According to PBEsol, ordered MnS0.5Se0.5 [R-3m] (remark: not the ground state) has a mean density of states in a window of roughly ±0.2 eV centred on EF of 0.616 states/eV per atom, an average band velocity magnitude at EF of 4.453 10⁵ m/s, a spin polarization near the Fermi level of -20.16 % and a maximum local spin moment of 3.709 μ_B. At the r2SCAN level, CSi3 [P3m1] (ε_biax = -1.2% in the (0001) plane) shows a mean density of states in a window of roughly ±0.2 eV centred on EF of 0.164 states/eV per atom, a total energy per atom referenced to zero strain of 3.614 meV per atom and an average of the two in-plane principal stresses (tension taken as positive) of -3.037 GPa. At the PBE+D3 level, B2HgLi [P-6m2] (pressure: 6 GPa) shows a mean density of states in a window of roughly ±0.2 eV centred on EF of 0.302 states/eV per atom and an average band velocity magnitude at EF of 5.857 10⁵ m/s. At the r2SCAN level, ZrTi3Si3Ge [Pm] (+1.5% biaxial strain in the (010) plane, other dimensions held) shows a mean density of states in a window of roughly ±0.2 eV centred on EF of 0.289 states/eV per atom.